Simulation summary

Calculations on the recoil ejection of OH from the surface of α-quartz SiO2(10-10) with 7.6 vicinal silanols per nm² (kick along the outward normal to the group OH as a whole, which has 1 O-Si bond to the surface and whose O lies 0.01 Å below the highest atom, 1.31 nm² cell at 0 K, one trajectory after a recoil of 7.778 eV) with r2SCAN molecular dynamics yield a greatest force pulling the OH back of 4.73 eV/Å, a rise of the OH at the greatest force of 0.53 Å, an angle of its flight from the normal (as the OH comes clear) of 30 degrees, a kinetic energy of its lateral motion (as the OH comes clear) of 0.21 eV, a kinetic energy of its rotation and vibration (as the OH comes clear) of 0.01 eV and a kinetic energy of the slab (as the OH comes clear) of 0.27 eV. Calculations on the recoil ejection of OH from the surface of hydroxylated α-Al2O3(1-102), with 4.1 terminal OH and 4.1 bridging OH per nm² (OH launched as a whole with 6.946 eV along the outward normal, its O having 1 bond to surface Al and lying 0.75 Å below the outermost atom, 1.22 nm² surface cell, T = 0 K, single trajectory) with r2SCAN molecular dynamics yield a greatest force pulling the OH back of 3.45 eV/Å, a rise of the OH at the greatest force of 0.54 Å, an angle of its flight from the normal (as the OH comes clear) of 3 degrees, a kinetic energy of its lateral motion (as the OH comes clear) of 0.00 eV, a kinetic energy of its rotation and vibration (as the OH comes clear) of 0.02 eV and a kinetic energy of the slab (as the OH comes clear) of 0.25 eV.